{"formula": "titanium disilicide (TiSi2)", "sg": "Fddd", "case": "phosphorus trapped by the titanium vacancy", "xc": "r²SCAN", "remark": "not checked against measurements; the lowest interstitial has a host atom off its site, which may take a high barrier to reach; in the undisturbed crystal it would dissolve less, bind to vacancies more strongly and perhaps move faster", "log10 of the vacancy concentration per host atom required to trap 50% of the P at 100 °C": -26.2, "log10 of the vacancy concentration per host atom required to trap 50% of the P at 400 °C": -14.6, "log10 of the vacancy concentration per host atom required to trap 50% of the P at 800 °C": -9.2}
{"formula": "titanium(III) nitride (TiN)", "sg": "Fm-3m", "case": "phosphorus trapped by the titanium vacancy", "xc": "PBEsol on rescaled r2SCAN geometries", "remark": "not checked against measurements; the small cell strains the interstitial, raising its energy", "log10 of the vacancy concentration per host atom required to trap 50% of the P at 100 °C": -84.4, "log10 of the vacancy concentration per host atom required to trap 50% of the P at 400 °C": -46.9, "log10 of the vacancy concentration per host atom required to trap 50% of the P at 800 °C": -29.6}
{"formula": "gold dialuminide (AuAl2)", "sg": "Fm-3m", "case": "phosphorus trapped by the gold vacancy", "xc": "RPBE on rescaled r2SCAN geometries", "remark": "not checked against measurements; the lowest interstitial has a host atom off its site, which may take a high barrier to reach; in the undisturbed crystal it would dissolve less, bind to vacancies more strongly and perhaps move faster", "log10 of the vacancy concentration per host atom required to trap 50% of the P at 100 °C": -43.7, "log10 of the vacancy concentration per host atom required to trap 50% of the P at 400 °C": -24.1, "log10 of the vacancy concentration per host atom required to trap 50% of the P at 800 °C": -15.0}